Calculated properties

Calculations on the (10-10) ordered Ta<sub>0.5</sub>Nb<sub>0.5</sub>W<sub>2</sub> surface [P-3m1, trigonal] (11.7 Å thin film) with PET-MAD-S 1.6 (machine-learned potential) yield an E<sub>surf</sub> of 3.46 J/m².

With r2SCAN, we obtain for W substituting for Cu in 2H-YCuO2 [P63/mmc] (1 in 8) a ΔE<sub>sub</sub> of 3.61 eV.

With rev-vdW-DF2, we obtain for a 2D sheet of SrPbZn₂O₂S₂ [P3m1] (layer count 1) a ΔE<sub>f</sub> of -1.32 eV per atom.

With optB86b-vdW, we obtain for the (100) surface of WPt3 [Pmmn] (9.1 Å film) a DOS within ~0.2 eV of E<sub>F</sub> of 0.790 states/eV per atom.

Calculations on the magnesium cadmium mercury telluride MgCdHgTe<sub>3</sub> [Cm, monoclinic] with r2SCAN yield a ΔE<sub>f</sub> of -0.60 eV per atom.

With PBEsol, we obtain for Fe replacing Mn (FeMn) in L21 MnCo<sub>2</sub>Al (on 1 of 8 sublattice sites) a lattice parameter along the a axis of 5.625 Å, an avg. dopant–NN distance (8 neighbors) of 2.425 Å and an atomic volume change ΔΩ/Ω<sub>0</sub> of -0.012 %.

Calculations on the (010) surface of Ga2AlNAs2 [Cm] (7.5 Å film) with r2SCAN yield an avg. NN distance r<sub>NN</sub> of 2.064 Å, a film thickness (nucleus to nucleus) of 6.403 Å and a minimum interatomic distance of 1.790 Å.

Measurements on undoped ZnSnO3 (R3c) find a band gap of 3.4 eV. With HSE06, we obtain for Te replacing Sn (TeSn) in LiNbO3-type zinc metastannate [R3c, rhombohedral] (on 1 of 8 sublattice sites) a calculated widest DOS gap near the Fermi level E<sub>F</sub> of 2.085 eV and a calculated ε(lowest unoccupied) − ε(highest occupied) of 2.085 eV.

Calculations on gadolinium pyrogermanate [C2/m, monoclinic] with rigid-ion Morse (force field) (remark: without LO-TO splitting) yield a highest phonon wavenumber at q = 0 (without LO–TO splitting) of 994 cm-1.

With PBEsol+D3(BJ), we obtain for a neutral As-on-P antisite in In4PAsSb2 [P-4m2] (32-atom cell, from the pure elements) (remark: doubtful: it includes the strain energy of another functional's geometry) an E<sub>f</sub> of -0.16 eV.

With LDA, we obtain for ordered In<sub>0.4</sub>Al<sub>0.6</sub>Sb [I-4m2, tetragonal] a calculated smallest valence-to-conduction band gap at the same k-point of 0.525 eV.

Calculations on the Ag-Cu compound Ag<sub>7</sub>Cu<sub>2</sub> [R-3, rhombohedral] with SOGGA11 (remark: doubtful) yield a DOS within ~0.4 eV of E<sub>F</sub> of 0.250 states/eV per atom.

Calculations on Se replacing Cl (SeCl) in Hg<sub>3</sub>As<sub>2</sub>Cl<sub>2</sub> [P-1, triclinic] (on 1 of 10 sublattice sites) with LDA (remark: doubtful: it includes the strain energy of another functional's geometry) yield a ΔE<sub>sub</sub> of 1.21 eV.

Calculations on the Y-Zn-In compound Y<sub>4</sub>Zn<sub>3</sub>In [R-3m, rhombohedral] with PBEsol yield a DOS within ~0.4 eV of E<sub>F</sub> of 0.822 states/eV per atom.

Calculations on the (11-20) surface plane of Sr-Au-Ag compound SrAuAg [P-6m2, hexagonal] (4.7 Å thin film) with rMS-RPBEl yield a work function φ of 3.64 eV.

Calculations on Si replacing C (SiC) (site 2 of 2) in HfTi<sub>7</sub>C<sub>2</sub>N<sub>2</sub> [Pmm2, orthorhombic] (on 1 of 8 sublattice sites) with r2SCAN-L (remark: doubtful: it includes the strain energy of another functional's geometry) yield a ΔE<sub>sub</sub> of 2.85 eV.

Calculations on CoNi3Cu2 [P3m1] with HISS yield a calculated band gap of 0.00 eV.

With r2SCAN, we obtain for the (100) surface plane of Zr-Ti-Ag compound ZrTiAg [P4/nmm, tetragonal] (10.4 Å thin film) a work function φ of 3.50 eV.

With r2SCAN, we obtain for a neutral Si-site vacancy (VSi) (site 2 of 6) in Si<sub>6</sub>CGe<sub>5</sub> [Pm, monoclinic] (24 atoms per supercell, pure elements as reference) an E<sub>f</sub> of 2.51 eV.

With HSE06, we obtain for the (11-20) surface plane of vanadium tin oxide VSnO<sub>2</sub> [R-3m, rhombohedral] (9.1 Å thin film) a calculated band gap of 0.00 eV.

With PBEsol, we obtain for Sc<sub>4</sub>P<sub>3</sub>Se [Pm-3m, cubic] a largest normal-mode wavenumber at the simulation cell's Brillouin-zone center of 321.6 cm-1, a polycrystalline Poisson's ratio ν (Hill average) of 0.230, a polycrystalline P-wave velocity of 6.992 km/s, a transverse acoustic velocity v<sub>T</sub> in polycrystalline form of 4.139 km/s and a Debye temperature (elastic) of 517.1 K.

With PET-MAD-S 1.6 (machine-learned potential), we obtain for the (100) surface of Ag2B2SSe3 [C2] (4.5 Å film) an E<sub>surf</sub> of 0.58 J/m².

Calculations on Li substituting for Au (site 1 of 2) in Au4Ag3Bi [Pmma] (1 in 16) with PBEsol yield a ΔE<sub>sub</sub> of -0.81 eV.

With BEEF-vdW, we obtain for the (100) surface of Ti4Nb4Zn [I4/mmm] (9.4 Å film) a DOS within ~0.2 eV of E<sub>F</sub> of 1.370 states/eV per atom.

Calculations on Hf2IrRhCo2Ga2 [P-4m2] with r2SCAN yield a DOS within ~0.4 eV of E<sub>F</sub> of 0.271 states/eV per atom, a spin polarisation near the Fermi level of 84.45 % and a maximum site-projected spin moment of 1.232 Bohr magnetons.

Calculations on the Mg-Pt-Bi compound MgPt<sub>6</sub>Bi [P4/mmm, tetragonal] with r2SCAN yield a lattice parameter along the a axis of 4.010 Å and a c lattice constant of 8.124 Å.

Calculations on Pb replacing Mo (PbMo) in Nb-Mo-Ru compound Nb<sub>2</sub>MoRu [Fm-3m, cubic] (on 1 of 8 sublattice sites) with r2SCAN+rVV10 yield a ΔE<sub>sub</sub> of 2.59 eV.

Calculations on the (311) L12 Ni<sub>3</sub>Ge surface [Pm-3m, cubic] (5.3 Å thin film) with PBEsol yield an E<sub>surf</sub> of 2.36 J/m².

Calculations on a neutral As-site vacancy (VAs) (site 1 of 2) in Al<sub>6</sub>P<sub>3</sub>As<sub>2</sub>Sb [Cm, monoclinic] (36-atom simulation cell) with MS-PBEl yield a calculated widest DOS gap near the Fermi level E<sub>F</sub> of 0.355 eV and a calculated ε(lowest unoccupied) − ε(highest occupied) of 0.000 eV.

Calculations on Ca replacing K (CaK) in potassium sodium rhodium hydride K<sub>2</sub>NaRhH<sub>6</sub> [P-3m1, trigonal] (on 1 of 12 sublattice sites) with r2SCAN yield a ΔE<sub>sub</sub> of 0.08 eV.

Calculations on the (11-20) surface of Zr2TiVC4 [R3m] (7.9 Å film) with r2SCAN yield an avg. NN distance r<sub>NN</sub> of 2.104 Å, a film thickness (nucleus to nucleus) of 6.537 Å and a minimum interatomic distance of 1.923 Å.

Calculations on the (101) surface plane of Ca-Mg-Ag compound Ca<sub>3</sub>MgAg<sub>2</sub> [P4/mmm, tetragonal] (10.4 Å thin film) with GAM yield a DOS within ~0.2 eV of E<sub>F</sub> of 0.746 states/eV per atom.